Calculated properties

interstitial O atom close to the interface between SiO2 and 4H-SiC(1-100), 0.1 Å inside a-SiO2 from interface 2, Si coordination number 3 (q = +2) and 2 (q = -2) / DFT (r2SCAN) (remark: one site in one model; shallow levels aren't counted; includes a wider rearrangement of the stack; its rebonding leaves an atom further out short of a bond; the defect moves or rebonds away from this site; its depth differs with its charge) / stable charge with the Fermi level at the VBM of 4H-SiC: 2 e / stable charge with the Fermi level at the CBM of 4H-SiC: -2 e